outward hopping of O atoms at the CoSi<sub>2</sub>(110) surface with Co/Si termination (1.2 O atoms/nm², from its most stable site up to 2.15 Å deep to that on the surface) was studied in BEEF-vdW + harmonic transition-state theory on rescaled rev-vdW-DF2 geometries and vibrations (remark: not checked against measurements; a lower route may have been missed), where its log10 of the rate constant in s⁻¹ (200 °C) equals 5.5, its log10 of the rate constant in s⁻¹ (300 °C) equals 6.8 and its log10 of the rate constant in s⁻¹ (400 °C) equals 7.7.
The reaction Si-H + H2 → Si-H + H2 of one molecule with one Si-H bond in hydrogenated amorphous silicon carbon nitride (SiCN:H) with 21 at.% H (model composition Si<sub>46</sub>N<sub>32</sub>C<sub>26</sub>H<sub>28</sub>) (at one 1.49 Å bond picked for a low transition state, with the attacked Si bonded to 1 H, 1 N and 2 C, and the leaving H to 1 Si) was studied in transition-state theory on r2SCAN+rVV10 (remark: not checked against measurements; the glass is a bond-switching model; other bonds change too; this glass's gap and easiest reactions may be those of defects; no tunnelling or back reaction), where its log10 of the rate constant in s⁻¹ (once the molecule is beside the bond, 400 °C) equals -7.7, its log10 of the rate per bond in s⁻¹ (in equilibrium with the gas at 1 bar, 400 °C) equals -9.9, its log10 of the rate constant in s⁻¹ (once the molecule is beside the bond, 900 °C) equals -0.6 and its log10 of the rate per bond in s⁻¹ (in equilibrium with the gas at 1 bar, 900 °C) equals -2.9.
Within r2SCAN+rVV10 + harmonic transition-state theory on rescaled rev-vdW-DF2 geometries and vibrations, diffusion of subsurface F toward the Mo(100) surface (1.3 F atoms/nm², from its most stable site up to 2.15 Å deep to that on the surface) (remark: not checked against measurements) is found to have a log10 of the rate constant in s⁻¹ (200 °C) of 9.1, a log10 of the rate constant in s⁻¹ (300 °C) of 9.6 and a log10 of the rate constant in s⁻¹ (400 °C) of 10.0.
Within transition-state theory on r2SCAN+rVV10, the reaction Ge-Ge + HF → Ge-F + H-Ge of one molecule with one Ge-Ge bond in GeSe glass (at one 2.5 Å bond picked as typical, with the attacked Ge bonded to 2 Se and 2 Ge, and the leaving Ge to 2 Se and 2 Ge at angles of 92°, 99° and 144° to the bond) (remark: not checked against measurements; a learned potential made the glass; may be several orders of magnitude too high; no tunnelling or back reaction) is found to have a log10 of the rate constant in s⁻¹ (once the molecule is beside the bond, 25 °C) of -20.4 and a log10 of the rate per bond in s⁻¹ (in equilibrium with the gas at 1 bar, 25 °C) of -20.4.